{"formula": "Ru-on-Al substitutional defect at a CsCl-type NiAl Σ5 (310)[001] symmetric tilt CSL boundary", "case": "3.86 solute atoms per nm²", "xc": "LAK + Landauer transport", "remark": "the same calculation in r2SCAN missed its lab check on pure metals' clean boundaries; the solute changed the boundary's structure; may not be converged", "added area-specific resistance vs. the undoped boundary [fΩ m²]": 0.293, "ASR (area-specific resistance) [fΩ m²]": 0.888, "R̄ [%]": 47.0, "Landauer–Büttiker conductance per unit area [×10¹⁵ S/m²]": 0.5289}
{"formula": "interstitial O at the asymmetric 77° grain boundary (9 -5 -4 -3)/(-3 8 -5 -7) in hcp Ru", "case": "site ranked 35 of 116 from the most stable by a learned potential, 1.09 solute atoms per nm²", "xc": "LAK + Landauer transport", "remark": "the same calculation in r2SCAN missed its lab check on pure metals' clean boundaries; the solute changed the boundary's structure; it moved off that site as it relaxed", "added area-specific resistance vs. the undoped boundary [fΩ m²]": 0.077, "ASR (area-specific resistance) [fΩ m²]": 0.789, "1 − T̄ for electrons incident from the (9 -5 -4 -3) grain (T̄ = mean transmission probability) [%]": 54.0, "1 − T̄ for electrons incident from the (-3 8 -5 -7) grain (T̄ = mean transmission probability) [%]": 57.5, "Landauer–Büttiker conductance per unit area [×10¹⁵ S/m²]": 0.7060}
{"formula": "Zn-for-Si substitution at the (011) twin boundary of C54-TiSi2", "case": "3.53 solute atoms per nm², with a the shortest axis and c the longest", "xc": "LAK + Landauer transport", "remark": "the same calculation in r2SCAN missed its lab check on pure metals' clean boundaries; may not be converged", "added area-specific resistance vs. the undoped boundary [fΩ m²]": 0.698, "ASR (area-specific resistance) [fΩ m²]": 1.51, "R̄ [%]": 48.2, "Landauer–Büttiker conductance per unit area [×10¹⁵ S/m²]": 0.3187}
{"formula": "S at the Σ3 (110) twist grain boundary in bcc Mo", "case": "substituting for Mo, 4.75 solute atoms per nm²", "xc": "LAK + Landauer transport", "remark": "the same calculation in r2SCAN missed its lab check on pure metals' clean boundaries; the solute changed the boundary's structure; may not be converged", "added area-specific resistance vs. the undoped boundary [fΩ m²]": 0.271, "ASR (area-specific resistance) [fΩ m²]": 1.06, "R̄ [%]": 54.2, "Landauer–Büttiker conductance per unit area [×10¹⁵ S/m²]": 0.5095}
{"formula": "Ta substituting for Ru at the Σ3 (112)[1-10] symmetric tilt grain boundary in CsCl-type RuAl", "case": "4.59 solute atoms per nm²", "xc": "r2SCAN + Landauer transport", "remark": "this method missed its lab check on pure metals' clean boundaries; the solute changed the boundary's structure; may not be converged", "added area-specific resistance vs. the undoped boundary [fΩ m²]": 1.09, "ASR (area-specific resistance) [fΩ m²]": 1.75, "R̄ [%]": 70.5, "Landauer–Büttiker conductance per unit area [×10¹⁵ S/m²]": 0.4029}
{"formula": "MoSi2 (C11b structure) with Mo replaced by Zn at the (112)[1-10] STGB", "case": "1.22 solute atoms per nm²", "xc": "r2SCAN + Landauer transport", "remark": "this method missed its lab check on pure metals' clean boundaries; may not be converged; sensitive to the cell, as the crystal has few channels", "added area-specific resistance vs. the undoped boundary [fΩ m²]": -2.1, "ASR (area-specific resistance) [fΩ m²]": 12.8, "R̄ [%]": 62.4, "Landauer–Büttiker conductance per unit area [×10¹⁵ S/m²]": 0.04879}
{"formula": "S solute at the Ir Σ5(210)[001] STGB (fcc)", "case": "substituting for Ir, 6.05 solute atoms per nm²", "xc": "PBEsol + spin-orbit coupling + Landauer transport", "remark": "the same calculation in r2SCAN missed its lab check on pure metals' clean boundaries; may not be converged", "added area-specific resistance vs. the undoped boundary [fΩ m²]": 0.383, "ASR (area-specific resistance) [fΩ m²]": 0.880, "R̄ [%]": 63.3, "Landauer–Büttiker conductance per unit area [×10¹⁵ S/m²]": 0.7192}
{"formula": "L12 Al3Sc Σ5 (310)[001] STGB containing Ru substituted for Sc", "case": "1.89 solute atoms per nm²", "xc": "PBEsol + Landauer transport", "remark": "the same calculation in r2SCAN missed its lab check on pure metals' clean boundaries; may not be converged", "added area-specific resistance vs. the undoped boundary [fΩ m²]": 0.44, "ASR (area-specific resistance) [fΩ m²]": 2.20, "R̄ [%]": 56.1, "Landauer–Büttiker conductance per unit area [×10¹⁵ S/m²]": 0.2552}
{"formula": "N at the Σ11 (113)[1-10] symmetric tilt grain boundary in fcc Rh", "case": "interstitial, 2.78 solute atoms per nm²", "xc": "PBEsol + Landauer transport", "remark": "the same calculation in r2SCAN missed its lab check on pure metals' clean boundaries; may not be converged", "added area-specific resistance vs. the undoped boundary [fΩ m²]": 0.076, "ASR (area-specific resistance) [fΩ m²]": 0.278, "R̄ [%]": 39.4, "Landauer–Büttiker conductance per unit area [×10¹⁵ S/m²]": 1.420}
{"formula": "O solute at the Cu Σ5(210)[001] STGB (fcc)", "case": "interstitial, 7.0 solute atoms per nm²", "xc": "LAK + Landauer transport", "remark": "the same calculation in r2SCAN missed its lab check on pure metals' clean boundaries", "added area-specific resistance vs. the undoped boundary [fΩ m²]": 1.16, "ASR (area-specific resistance) [fΩ m²]": 1.31, "R̄ [%]": 60.1, "Landauer–Büttiker conductance per unit area [×10¹⁵ S/m²]": 0.4598}
{"formula": "B at an interstitial site of the (112)[1-10] STGB in θ-CuAl2", "case": "1.21 solute atoms per nm²", "xc": "LAK + Landauer transport", "remark": "the same calculation in r2SCAN missed its lab check on pure metals' clean boundaries; may include another fault beside the boundary; a lower structure may exist; the solute hardly binds there; the solute's site lies off the boundary plane; may not be converged", "added area-specific resistance vs. the undoped boundary [fΩ m²]": 0.162, "ASR (area-specific resistance) [fΩ m²]": 0.775, "R̄ [%]": 43.0, "Landauer–Büttiker conductance per unit area [×10¹⁵ S/m²]": 0.5552}
{"formula": "C at the Σ7 (321)[-111] symmetric tilt grain boundary in bcc W", "case": "interstitial, 2.66 solute atoms per nm²", "xc": "LAK + Landauer transport", "remark": "the same calculation in r2SCAN missed its lab check on pure metals' clean boundaries; may not be converged", "added area-specific resistance vs. the undoped boundary [fΩ m²]": 0.25, "ASR (area-specific resistance) [fΩ m²]": 1.62, "R̄ [%]": 54.0, "Landauer–Büttiker conductance per unit area [×10¹⁵ S/m²]": 0.3333}
{"formula": "substitutional Rh on the Al site at the 52.2° Σ75 (3 -4 0)/(2 -11 10) asymmetric grain boundary in CsCl-type RhAl", "case": "lowest arrangement found, 3.01 antisite atoms per nm²", "xc": "r2SCAN + Landauer transport", "remark": "this method missed its lab check on pure metals' clean boundaries; includes any change in the boundary's own structure", "added area-specific resistance vs. the undoped boundary [fΩ m²]": -0.45}
{"formula": "Si_Ni substitutional defect at the (011) twin boundary of MnP-type NiSi", "case": "1.51 solute atoms per nm²", "xc": "LAK + Landauer transport", "remark": "the same calculation in r2SCAN missed its lab check on pure metals' clean boundaries; may not be converged", "added area-specific resistance vs. the undoped boundary [fΩ m²]": -0.050, "ASR (area-specific resistance) [fΩ m²]": 1.84, "R̄ [%]": 50.7, "Landauer–Büttiker conductance per unit area [×10¹⁵ S/m²]": 0.2758}